{"compound": "antiperovskite La₃InN", "system": "neutral missing N atom (VN), supercell size: 40 atoms, reference: pure elements", "method": "DFT-PBEsol", "ΔEf [eV]": 3.7}
{"compound": "cubic Laves phase HfW₂", "system": "neutral O interstitial (Oᵢ), supercell size: 24 atoms, chemical potential limit: Hf-rich", "method": "DFT-PBE", "remark": "doubtful: it includes the strain energy of another functional's geometry", "ΔEf [eV]": -1.6}
{"compound": "KAu₄Sn₂", "space_group": "I4/mcm, no. 140", "system": "neutral native K interstitial (Kᵢ), supercell size: 28 atoms, reference: pure elements", "method": "PET-MAD-S 1.6 (machine-learned potential)", "ΔEf [eV]": 0.2}
{"compound": "MgCdZn₃Se₅", "space_group": "Imm2, no. 44", "system": "neutral Cd-on-Zn antisite (CdZn) (site 2 of 3), supercell size: 30 atoms, reference: pure elements", "method": "DFT (LDA)", "remark": "doubtful: it includes the strain energy of another functional's geometry", "ΔEf [eV]": 0.2}
{"compound": "In₂Ga₂Se₃Te", "space_group": "P1, no. 1", "system": "neutral Se-on-Te antisite (SeTe), (100) biaxial strain ε = +1% (indexed on the ordered crystal's axes), 32 atoms per cell, elemental reference states", "method": "rev-vdW-DF2", "remark": "doubtful: it includes the strain energy of another functional's geometry", "ΔEf [eV]": -0.4}
{"compound": "ordered In₀.₅Ga₀.₅As", "space_group": "P-4m2, no. 115", "system": "neutral missing In atom (VIn) (site 2 of 2), supercell size: 24 atoms, reference: pure elements", "method": "DFT-PBEsol", "ΔEf [eV]": 3.2}
{"compound": "ordered Sc₀.₅Al₀.₅N", "space_group": "P3m1, no. 156", "system": "neutral missing Sc atom (VSc) (site 4 of 4), supercell size: 48 atoms, reference: pure elements", "method": "PET-OMat-S+D3(BJ) (machine-learned potential)", "ΔEf [eV]": 10.0}
{"compound": "GaAlN2", "space_group": "Cm", "system": "neutral Ga vacancy (site 2 of 3), 36-atom cell, from the pure elements", "method": "DFT-PBEsol", "ΔEf [eV]": 7.7}
{"compound": "CaV2O6", "space_group": "C2/m", "system": "neutral H interstitial, 27-atom cell, from the pure elements", "method": "DFT-PBEsol", "ΔEf [eV]": 0.0}
{"compound": "ZrGeTe₄", "space_group": "Cmc2₁, no. 36", "system": "neutral missing Zr atom (VZr), supercell size: 36 atoms, reference: pure elements", "method": "DFT-PBE", "ΔEf [eV]": 4.6}
{"compound": "half-Heusler YNiSb", "system": "neutral Ni-on-Sb antisite (NiSb), supercell size: 24 atoms, reference: pure elements", "method": "DFT (r2SCAN)", "ΔEf [eV]": 4.0}
{"compound": "Mg₅Zn₂O₇", "space_group": "C2/m, no. 12", "system": "neutral missing O atom (VO) (next to 5 Mg and 1 Zn), supercell size: 56 atoms, reference: pure elements", "method": "r2SCAN+D3(BJ)-ATM", "ΔEf [eV]": 6.6}